We ran PBE0-D3(BJ)//ωB97X-D3(BJ) on the reactant complex of the gas-phase ligand exchange Rh(EtCp)(CO)2 + AlCl3 → RhCl(CO)2 + Al(EtCp)Cl2 (multiplicity = 1) (remark: not checked against measurements) and found that its enthalpy at 298 K relative to the separated reactants is -115.8 kJ/mol.
We ran r²SCAN+rVV10 on an F atom (bonded to Ga of the surface) of reacted F2 (split into F (on As) and F (on Ga)) on bare (110) face of GaAs (coverage = 0.74/nm2) (remark: other products may be lower) and found that its bond length F-Ga (to the surface) is 1.77 Å and its height above the adsorbate-free surface's top heavy atom is 1.1 Å.
When Al-N bond breaking by acid hydrolysis (H3O⁺, aqueous) in the Al(OH)2(H2O)-NH2 cluster model of AlN (hydrolytic pathway, 1 M etchant, 3 added explicit waters) is calculated with r²SCAN-D4/SMD//B3LYP-D4 (remark: this method missed its lab check; includes the metal's uptake of water; the metal may hold too few waters), the Gibbs energy of the reactant complex relative to the separated reactants (25 °C) is -13.2 kJ/mol, the Gibbs energy of the transition state relative to the separated reactants (Al-N breaks and H transfer, 25 °C) is 25.7 kJ/mol and the Gibbs energy of the product complex relative to the separated reactants (25 °C) is -33.5 kJ/mol.
We ran DFT-HSE06 on a complex of Ag replacing Zn and In replacing Zn in zinc monoxide (ZnO) (minimum-energy configuration at every charge state) (remark: not checked against measurements) and found that its relaxation volume (charge +1, Fermi level at the valence band top) is 14.7 Å³, its relaxation volume (charge +1, Fermi level at the conduction band bottom) is 17.3 Å³, its slope of the formation energy with tensile biaxial strain in the (001) plane (charge +1, Fermi level at the valence band top) is -210 meV/%, its slope of the formation energy with tensile strain under uniaxial stress along [100] (charge +1, Fermi level at the valence band top, minimum over orientations) is -92 meV/% and its slope of the formation energy with tensile strain under uniaxial stress along [100] (charge +1, Fermi level at the valence band top, maximum over orientations) is -40 meV/%.
We ran r²SCAN-D4/SMD//B3LYP-D4 on the aqueous cleavage of the Si-Si bond of SiH2-SiH2 in the ring SiH2(SiH2)4 (a cluster model of amorphous silicon) by HF (3 further explicit waters, etchant at 1 mol/L, direct path with no adduct) (remark: this method missed its lab check) and found that its Gibbs energy barrier at 25 °C (largest rise from the reactants or any minimum reached first) is 102.7 kJ/mol and its log10 of the Eyring rate per bond in s⁻¹ (25 °C, 1 mol/L of etchant) is -5.2.
When the etch step CH3Cl(g) → CH3 (near the surface, with no covalent bond to it) + Cl (on 3 Mo) (CH3Cl breaking its C-Cl bond) on monolayer MoS2, with one top S in 16 missing (1.40 nm² cell) is calculated with RPBE//r²SCAN+rVV10 (remark: not checked against measurements), the adsorption energy before reaction (negative if bound) is 0.14 eV, the reaction energy (from the separated reactants to the product) is 1.43 eV and the energy of the same dissociation (from the separated reactants to its lowest product found, which may be bonded otherwise than in the equation) is 1.10 eV.
When the aqueous cleavage of the Si-O bond of Si(CH3)(OH)2-OH (a cluster model of a low-k organosilicate) by OH⁻ (1 M etchant, 3 more waters treated explicitly, associative channel) is calculated with ωB97M-V/C-PCM//B3LYP-D4 (remark: this method missed its lab check), the Gibbs energy of the reactant complex relative to the separated reactants (25 °C) is -2.6 kJ/mol, the Gibbs energy of the first transition state relative to the separated reactants (Si-O forms, 25 °C) is 47.5 kJ/mol, the Gibbs energy of the intermediate relative to the separated reactants (adduct, 25 °C) is 34.5 kJ/mol, the Gibbs energy of the second transition state relative to the separated reactants (Si-O breaks, 25 °C) is 46.4 kJ/mol and the Gibbs energy of the product complex relative to the separated reactants (25 °C) is -3.1 kJ/mol.
We ran DFT-HSE06 on a complex of Zr replacing Si and Zr replacing Si in alpha-quartz silicon(IV) oxide (charge -1, spin 1/2, about C1 symmetry, nucleus: O with 2 Si at 1.61 to 1.62 Å, 3.58 Å from the atom with the most spin) (remark: a lower, rearranged state exists) and found that its net p spin on the atom (in its PAW sphere) is 0.003 electrons.
We ran PBEsol on rescaled r²SCAN geometries on Cl bound to the Si vacancy in tetragonal tungsten silicide (WSi2) (space group I4/mmm) (chlorine with 5 W and 5 Si in its coordination shell) (remark: not checked against measurements) and found that its binding energy of interstitial Cl to the vacancy (positive if they attract, without zero-point energy) is 6.61 eV and its binding energy of interstitial Cl to the vacancy (positive if they attract, with zero-point energy from r2SCAN) is 6.64 eV.
We ran LAK ΔSCF on r²SCAN geometries on amorphous indium gallium zinc oxide with an atomic ratio of In:Ga:Zn = 3:1:1 (pristine structure from quench run 7) (remark: such values missed their lab check; a learned potential made the glass) and found that its change in the mean binding-energy difference O 1s less In 3d (relative to crystalline In2O3) is 0.02 eV, its change in the mean binding-energy difference O 1s less Ga 2p (relative to crystalline β-Ga2O3) is -0.34 eV and its change in the mean binding-energy difference O 1s less Zn 2p (relative to crystalline ZnO) is -0.56 eV.
We ran DD-RSH-CAM on interstitial Ta in GaAlSb2 (space group P-4m2) (an ordered alloy) (remark: a lower state may be missing; this method missed its lab check) and found that its highest stable charge is 2 e and its lowest stable charge is 0.00 e.
We ran G0W0@ωB97X-D3(BJ)//ωB97X-D3(BJ) on gaseous ZnMe(iBu) (name: isobutyl(methyl)zinc) (remark: not checked against measurements) and found that its binding energy of occupied level 14 (counted from the highest, with levels of like energy grouped) is 21.4 eV, its binding energy of occupied level 15 (counted from the highest, with levels of like energy grouped) is 21.6 eV, its binding energy of occupied level 16 (counted from the highest, with levels of like energy grouped) is 22.3 eV and its binding energy of occupied level 17 (counted from the highest, with levels of like energy grouped) is 25.2 eV.
We ran LAK on r²SCAN geometries on Na-doped ZnSe (F-43m, 6.9×10²⁰ cm⁻³, 3.12% of Zn sites substituted) (periodically doped with neutral impurities, r2SCAN cell parameters from before doping, excluding SOC) (remark: the same calculation in HSE06 missed its lab check) and found that its rise of the absorption edge (undoped host with as many holes in rigid bands) is 0.270 eV, its optical effective mass (undoped host with as many holes in rigid bands) is 0.718 m_e and its unscreened plasma energy (undoped host with as many holes in rigid bands) is 1.15 eV.
When cleavage on the (110) plane of HfSi2 (space group Cmcm) (C49 structure, axes c < a < b, cut between atomic planes 0.70 Å apart, with Si outermost on both sides) is calculated with PBEsol on rescaled r²SCAN geometries (remark: not checked against measurements; may be of another magnetic state; may depend on the slab's thickness; the slab may have begun to change phase, so it may depend on the thickness), the relaxed work of separation (both faces together, in the 1×1 cell) is 4.17 J/m².
We ran r²SCAN+rVV10 on the IrO2/o-Hf0.5Zr0.5O2/IrO2 stack in short circuit ((001)-oriented Pca2_1 film, O-terminated (100) electrodes) (8 cation planes thick, ordered alloy, rutile IrO2 strained to fit the film, abrupt single-domain model, polarization counted from cubic fluorite, with 1/2 N added for each outermost cation at its top interface, polarized away from the top interface, at the interface that the polarization points away from) (remark: not checked against measurements; an electrode reconstructed; the film reconstructed here) and found that its greatest height of the film's O beyond its outermost cations is 1.34 Å.
We ran LAK with a full core hole on r²SCAN geometries on an O atom (of a hydroxyl; neighbours Ga at 1.89 Å (which has 4 O), Ga at 2.03 Å (6 O); H at 0.974 Å; 0.97 Å from the defect) at interstitial H (charge +1; as a hydroxyl; nearest metals Ga at 2.3 Å, Ga at 2.5 Å, Ga at 2.5 Å, Ga at 2.7 Å and Ga at 3.2 Å) in amorphous In-Ga mixed oxide with a molar In-to-Ga ratio of 1:5 (remark: such values missed their lab check; a learned potential made the glass) and found that its shift of the onset of the O K-edge absorption (relative to the same atom without the defect) is 1.88 eV and its shift of the centroid of the O K-edge absorption (relative to the same atom without the defect) is 0.80 eV.
We ran rev-vdW-DF2 on the reaction NH3* → NH2* + H* on Ir(211) precovered with 1.6 hfac per nm² (1.82 nm² cell, hfac: hexafluoroacetylacetonate) (remark: this method missed its lab check on clean surfaces' barriers; any barrier to entering the layer is left out) and found that its energy of the transition state relative to the gas-phase reactant is -0.66 eV.
We ran DFT-r2SCAN on a single O atom inserted into amorphous Hf41Si11N48 (before zero-point correction, for one supercell, atom in its lowest-energy position 2.04 Å, 2.04 Å and 2.22 Å from three nearby Hf atoms) (remark: not checked against measurements; a learned potential made the glass) and found that its solution energy at the most stable site (per atom, from triplet O2 gas) is -6.16 eV.
When an O atom (neighbours Zn at 1.91 Å (which has 4 O), Zn at 1.91 Å (4 O), In at 2.02 Å (5 O)) in amorphous indium gallium zinc oxide with an atomic ratio of In:Ga:Zn = 2:1:3 (quenched sample no. 5, free of defects, convolved with a 1 eV broadening function, energies calibrated on the observed peak of ZnO) is calculated with r²SCAN with half a core hole (remark: not checked against measurements; a learned potential made the glass), the peak cross-section of the O K-edge absorption (1st of 3 peaks) is 0.97 Mb, the peak cross-section of the O K-edge absorption (2nd of 3 peaks) is 1.07 Mb and the peak cross-section of the O K-edge absorption (3rd of 3 peaks) is 0.53 Mb.
When KTaO3 (space group Pm-3m) (cubic perovskite structure, in tension along [111], other stresses relaxed) is calculated with RPBE (remark: the same calculation in r2SCAN missed its lab check; in r2SCAN an instability sets in before the peak), the ideal tensile strength (first peak of the true stress) is 63.8 GPa.
When the etch step (*Ge)2Ge(OH)2 + HF(g) → (*Ge)GeF(OH)2 + *GeH (HF breaking the Ge-Ge back bond; once the site has reacted with 1 H2O) on Ge(111), with one H on each top Ge atom (1.25 nm² cell) is calculated with transition-state theory on RPBE//r²SCAN+rVV10 (remark: r2SCAN+rVV10 missed its lab check on barriers; a higher saddle may lie on the way), the log10 of the rate of crossing the barrier in s⁻¹ (from the gas at 1 Torr, per free site, 25 °C) is -21.1, the log10 of the rate of crossing the barrier in s⁻¹ (from the gas at 1 Torr, per free site, 250 °C) is -11.0, the log10 of the rate of crossing the barrier in s⁻¹ (from the gas at 1 Torr, per free site, 600 °C) is -5.5, the log10 of the rate constant of crossing the barrier in s⁻¹ (from the adsorbed state, 25 °C) is -16.2, the log10 of the rate constant of crossing the barrier in s⁻¹ (from the adsorbed state, 250 °C) is -3.7 and the log10 of the rate constant of crossing the barrier in s⁻¹ (from the adsorbed state, 600 °C) is 3.0.
When the nitrogen vacancy with an added chlorine atom near the interface of SiO2 deposited on GaN(1-100) (0.5 Å deep in GaN, measured from interface 1) is calculated with DFT-HSE06 (remark: one site in one model; one charge is only metastable; includes a wider rearrangement of the stack; its depth differs with its charge; this method missed its lab check), the transition level above valence band of GaN (+2/+1) is 3.28 eV.
We ran r²SCAN ΔSCF on a Zn atom (neighbours O at 1.90, 1.95 and 2.08 Å; H at 1.61 Å; nearest metal In at 3.21 Å; 1.61 Å from the defect) at interstitial H (charge -1; as H on metal; nearest metals Zn at 1.6 Å, Ga at 1.8 Å, Zn at 2.9 Å, Ga at 3.0 Å and Ga at 3.3 Å) in amorphous indium gallium zinc oxide with an atomic ratio of In:Ga:Zn = 1:1:2 (remark: not checked against measurements; a learned potential made the glass; usually not the lowest form at this charge; includes a lasting rearrangement of the glass; without the cell's charged background, about 0.2 eV higher per unit of positive charge) and found that its core-level Zn 2p binding-energy shift (relative to its element's mean in the defect-free film) is -0.57 eV.
We ran harmonic transition-state theory on optB88-vdW//rev-vdW-DF2 on RuCl2(CO)3(ads) → RuCl2(CO)2(ads) + CO(ads) on the Al-terminated (100) surface of RuAl at a C2H5 precoverage of 3.7 nm⁻² (supercell area of 1.07 nm²) (remark: the same calculation in rev-vdW-DF2 missed its lab check on clean surfaces' barriers; may be too fast, as any rise to the separated fragments isn't counted) and found that its log10 of the reaction probability per collision from the gas (300 °C, if the layer doesn't block it) is 0.0.
When vacancy-assisted Nb migration in hexagonal pentatitanium trisilicide (Ti5Si3) (space group P63/mcm) (occupying the Ti lattice site, associated with a missing Ti atom) is calculated with optB86b-vdW on r²SCAN geometries (remark: not checked against measurements), the solute-vacancy binding energy (positive if they attract) is 0.03 eV.
When the exchange reaction TaH3F2(g) + BH3(g) → TaH4F(g) + BH2F(g) is calculated with collision-limit rate theory on PW6B95-D3(BJ)//ωB97X-D3(BJ) (remark: not checked against measurements; no saddle was found, and the real rate may be far lower; the pair may be trapped as a complex), the log10 of an upper bound on the rate constant in cm³ molecule⁻¹ s⁻¹ (100 °C, high-pressure limit) is -19.0, the log10 of an upper bound on the rate constant in cm³ molecule⁻¹ s⁻¹ (200 °C, high-pressure limit) is -16.6, the log10 of an upper bound on the rate constant in cm³ molecule⁻¹ s⁻¹ (300 °C, high-pressure limit) is -15.1 and the log10 of an upper bound on the rate constant in cm³ molecule⁻¹ s⁻¹ (400 °C, high-pressure limit) is -14.0.
When an O atom (bonded to 3 In and 1 Ga; 2.81 Å from the defect) at an O vacancy holding one H (charge -1; as H on metal; the missing O was bonded to 2 In and 1 Ga; nearest metals Ga at 1.6 Å, In at 1.6 Å, In at 2.8 Å, Ga at 3.2 Å and Zn at 3.5 Å) in amorphous indium gallium zinc oxide with an atomic ratio of In:Ga:Zn = 2:1:2 is calculated with LAK on r²SCAN geometries (remark: such values missed their lab check; a learned potential made the glass; it may ionize in a larger cell; metals trap two of the electrons, and in HSE06 such forms are almost never as stable as charge +1), the quadrupole coupling C_Q of ¹⁷O is 1.64 MHz.
We ran HSE06-D3(BJ)//r²SCAN+rVV10 on the etch step (*N)2(*NH)Si(OH) + HF(g) + HF(g) → (*N)(*NH)SiF(OH) + *NH + HF(g) (HF breaking the Si-N back bond (to *N), with a second HF as the proton's relay) on β-Si3N4(0001) with 6.0 OH and 6.0 NH per nm² (1.50 nm² cell) (remark: not checked against measurements; the surface is metastable, as it has a lower form) and found that its co-adsorption energy of both molecules before reaction (negative if bound) is -1.09 eV, its reaction energy (from the separated reactants to the separated products) is 0.05 eV, its reaction energy (from the separated reactants to the separated products, at the best site found) is -0.17 eV and its reaction energy (from the separated reactants to the adsorbed products, before desorption) is -0.47 eV.
We ran HSE06 on r²SCAN geometries on a vacant C site at the C-core 90° Shockley partial on the (0001) plane of hexagonal carborundum (SiC) (space group P63mc) (4H polytype, Burgers vector 1/3⟨1-100⟩, line along ⟨11-20⟩, glide plane (0001), core structure: glide set, with the single-period reconstruction, one defect per 12.3 Å of line) (remark: the same calculation in r2SCAN missed its lab check in Si; may include the metastable core's own relaxation) and found that its binding energy to the dislocation (positive if they attract, Fermi level at mid-gap, charge 0 at the core and +2 in the bulk) is 3.94 eV, its binding energy to the dislocation (positive if they attract, charge +2) is 2.10 eV and its binding energy to the dislocation (positive if they attract, charge 0) is 4.20 eV.
We ran ωB97X-D3(BJ) on an intermediate of the gas-phase ligand exchange Rh(acac)(cod) + Al(CH3)2Cl → Rh(cod)Cl + Al(acac)(CH3)2 (singlet, with both the old and the new bonds; acac: acetylacetonate, cod: 1,5-cyclooctadiene) and found that its Rh-O distance (bond that the reaction breaks) is 2.12 Å, its Rh-O Mayer bond order (bond that the reaction breaks) is 0.27, its Al-Cl distance (bond that the reaction breaks) is 2.28 Å, its Al-Cl Mayer bond order (bond that the reaction breaks) is 0.65, its Rh-Cl distance (bond that the reaction forms) is 2.43 Å and its Rh-Cl Mayer bond order (bond that the reaction forms) is 0.51.
We ran DFT-r2SCAN on WC (space group P-6m2) (WC-type structure, in shear on (11-22) along [11-2-3], other stresses relaxed) and found that its true shear stress (at 21% shear strain) is 53.0 GPa, its true shear stress (at 24.5% shear strain) is 57.3 GPa, its true shear stress (at 28% shear strain) is 58.8 GPa, its true shear stress (at 29.8% shear strain) is 58.7 GPa and its true shear stress (at 31.5% shear strain) is 56.6 GPa.
When gaseous ZrF4(thf) (name: tetrafluoro(tetrahydrofuran)zirconium) is calculated with binary-encounter-Bethe (BEB) theory on G0W0 levels//ωB97X-D3(BJ) (remark: not checked against measurements), the peak total electron-impact ionization cross section is 20.1 Å² and the electron energy at the peak of the ionization cross section is 96 eV.